Within r2SCAN with HSE06 band edges, Gd on Si's site in zinc-blende GeSi [F-43m] (remark: 4f levels left out) is found to have a transition level ε(+1/0) measured from the VBM of 0.31 eV, a transition level ε(+1/0) measured down from the CBM of 0.79 eV, a transition level ε(0/−1) measured from the VBM of 0.49 eV and a transition level ε(0/−1) measured down from the CBM of 0.61 eV.
Within r2SCAN with HSE06 band edges, a vacancy on the titanium sublattice in Sn9TiO20 [C2/m, No. 12] is found to have a transition level ε(+3/+1) measured from the VBM of 0.98 eV and a transition level ε(+3/+1) measured down from the CBM of 2.29 eV.
Within HSE, an interstitial hydrogen atom in RbCs2Ge2Br7 [C2/m, No. 12] (remark: further charges may be stable) is found to have a transition level ε(+1/−1) measured from the VBM of 0.55 eV and a transition level ε(+1/−1) measured down from the CBM of 1.22 eV.
V on Nb's site in Ba2GaNbO6 [Fm-3m] was studied in r2SCAN with HSE06 band edges (remark: further charges may be stable), where its transition level ε(+2/0) measured from the VBM equals 0.94 eV and its transition level ε(+2/0) measured down from the CBM equals 3.87 eV.
Within r2SCAN with HSE06 band edges, Mn on Pb's site in Na4PbO4 [P-1] (remark: further charges may be stable) is found to have a transition level ε(+2/+1) measured from the VBM of 0.39 eV.
A vacancy on the magnesium sublattice in ilmenite-type SnMgO3 was studied in HSE (remark: further charges may be stable), where its transition level ε(+4/+2) measured from the VBM equals 0.33 eV, its transition level ε(+4/+2) measured down from the CBM equals 4.18 eV, its transition level ε(+2/0) measured from the VBM equals 0.96 eV, its transition level ε(+2/0) measured down from the CBM equals 3.55 eV, its transition level ε(0/−1) measured from the VBM equals 1.48 eV and its transition level ε(0/−1) measured down from the CBM equals 3.03 eV.
A gadolinium-for-palladium substitution in PdN2O6 [P2_1/c, No. 14] was studied in r2SCAN+rVV10 with HSE06 band edges (remark: 4f levels left out), where its transition level ε(+1/0) measured from the VBM equals 1.92 eV, its transition level ε(+1/0) measured down from the CBM equals 1.62 eV, its transition level ε(0/−1) measured from the VBM equals 2.48 eV and its transition level ε(0/−1) measured down from the CBM equals 1.06 eV.
Within HSE, a carbon–aluminum defect pair (C(O)–Al(Si)) in alpha-quartz SiO2 [P3_221, No. 154] (remark: Al_Si–C_O(0) is lower with its parts further apart) is found to have a transition level ε(+1/0) measured from the VBM of 3.65 eV and a transition level ε(+1/0) measured down from the CBM of 4.16 eV.
Within HSE, an oxygen-for-phosphorus substitution in CuCaP [P6_3/mmc, No. 194] is found to have a transition level ε(0/−1) measured from the VBM of 0.20 eV and a transition level ε(0/−1) measured down from the CBM of 0.22 eV.
Within HSE, a vacancy on the magnesium sublattice in MgAg2SiS4 [I-4, No. 82] (remark: further charges may be stable) is found to have a transition level ε(+2/0) measured from the VBM of 0.16 eV.
Within r2SCAN with HSE06 band edges, Mg vacancy in BaMg3TiN4 [Cm] (site 2a at 0.37 0 0.19) (remark: further charges may be stable) is found to have a transition level ε(+4/+2) measured from the VBM of 0.77 eV, a transition level ε(+4/+2) measured down from the CBM of 2.56 eV, a transition level ε(+2/−1) measured from the VBM of 0.88 eV and a transition level ε(+2/−1) measured down from the CBM of 2.45 eV.
Within r2SCAN with HSE06 band edges, a nitrogen-on-fluorine antisite defect in Sr2BN2F [Pnma, No. 62] (remark: further charges may be stable) is found to have a transition level ε(+3/+1) measured from the VBM of 0.07 eV.